DFT results

[PBEsol+D3] ordered Hg0.5Zn0.5S, (100) slab, slab thickness of about 10 Å, indexed in the ordered cell, S atoms nearest the surface replaced with Te: electron affinity χ = 3.92 eV
[DFT (r2SCAN)] Sr2NF [Fd-3m, No. 227], (001) surface, thickness t = 13.2 Å: electron affinity χ = 1.33 eV
[DFT (r2SCAN)] ordered Ga0.6Al0.4P [C2, No. 5], (100) surface, thickness t = 12.9 Å: electron affinity χ = 3.60 eV
[r²SCAN+rVV10] CsVSe2 [C2/c], (001) surface, 10.6 Å film: electron affinity χ = 3.95 eV
[DFT (LDA)] AgBS2, (100) film, about 13 Å thick (on the ordered crystal's own axes), with Te for the outermost S: electron affinity χ = 4.21 eV
[DFT (r2SCAN)] MgPb2Se3 [P-3m1], (10-10) surface, 10.8 Å film: electron affinity χ = 3.68 eV
[DFT (LDA)] Ca3VN3 [Cmcm, No. 63], (001) surface, thickness t = 10.0 Å: electron affinity χ = 1.88 eV
[DFT (PBEsol)] MgSnF6 [R-3, No. 148], (11-20) surface, thickness t = 5.3 Å: electron affinity χ = 4.76 eV